[r2SCAN meta-GGA] amorphous indium gallium zinc oxide with an atomic ratio of In:Ga:Zn = 1:3:6, O atom (bonded to 1 In, 1 Ga and 2 Zn; 2.86 Å from the defect) at an O vacancy (charge +2; the missing O was bonded to 1 Ga and 2 Zn; nearest metals Zn at 1.8 Å, Ga at 2.4 Å, Zn at 2.5 Å, Zn at 2.7 Å and Ga at 2.8 Å) (remark: not checked against measurements; a learned potential made the glass; includes a lasting rearrangement of the glass; without the cell's charged background, about 0.2 eV higher per unit of positive charge; with the core hole its sign may differ): initial-state O 1s core-level binding energy shift relative to the O average in the defect-free film = 0.56 eV, initial-state O 1s core-level shift (CLS) from the same atom's binding energy in the pristine structure = 0.10 eV
[r2SCAN+rVV10] OH-terminated bixbyite In2O3(111) with a bridging OH density of 3.4 nm⁻², Ga atom (in C2H6Ga; bonded to 2 C, and to 2 O of the surface) of the adsorbed product of the step O-H* + GaMe3 → O-GaMe2* + CH4, adsorption density 0.56 nm⁻² (remark: the product may have lower forms): shortest Ga–C bond length = 1.95 Å, maximum bond distance r_max(Ga–C) = 1.97 Å, shortest Ga–O_surf bond distance = 1.92 Å, longest adsorbate–surface Ga–O bond = 1.98 Å, vertical distance above the highest heavy atom of the adsorbate-free surface = 1.4 Å
[detailed balance with unit sticking on rev-vdW-DF2] Al(N(CH3)2)Cl2* on Al-terminated NiAl(100) (remark: this method missed its lab check on binding energies): common logarithm of the desorption rate coefficient k_des in s⁻¹ at 200 °C = -13.7, common logarithm of the desorption rate coefficient k_des in s⁻¹ at 300 °C = -8.2, common logarithm of the desorption rate coefficient k_des in s⁻¹ at 400 °C = -4.3
[transition-state theory on rev-vdW-DF2//r2SCAN+rVV10] Ge(111), with one H on each top Ge atom, etch step (*Ge)2GeCl2 + HCl(g) → (*Ge)GeCl3 + *GeH (HCl breaking the Ge-Ge back bond; once the site has reacted with 1 HCl), 1.25 nm² cell (remark: r2SCAN+rVV10 missed its lab check on barriers): log10 of the reaction rate per free site in s⁻¹ from the gas phase at 1 Torr and 25 °C = -18.3, log10 of the reaction rate per free site in s⁻¹ from the gas phase at 1 Torr and 250 °C = -9.0, log10 of the reaction rate per free site in s⁻¹ from the gas phase at 1 Torr and 600 °C = -3.9, log10 of the rate constant in s⁻¹ for reaction from the adsorbed state at 25 °C = -12.9, log10 of the rate constant in s⁻¹ for reaction from the adsorbed state at 250 °C = -2.1